| Compound | Case | Functional | Remark | ¹¹⁵In NMR quadrupolar coupling parameter C_Q [MHz] | Asymmetry parameter of the nuclear quadrupole interaction |
|---|---|---|---|---|---|
| a-InGaZnO4 cooled at a rate of 270 × 10¹² K/s | In atom (bonded to 6 O; 3.76 Å from the defect) at interstitial H (charge -1; as H on metal; nearest metals Zn at 1.7 Å, In at 1.8 Å, Ga at 3.0 Å, Zn at 3.0 Å and Ga at 3.5 Å) | r²SCAN | such values missed their lab check, which had only other elements; a learned potential made the glass; usually not the lowest form at this charge | -177 | 0.20 |